Computed values

formula  space group  case  theory  remark  distance from the Ti atom to its nearest neighbour, O (charge +4) [Å]
ZnInGaO<sub>4</sub>  #160  interstitial Ti atom (Ti<sub>i</sub>)  DFT (r2SCAN)  the guest may have taken a host atom's site  1.82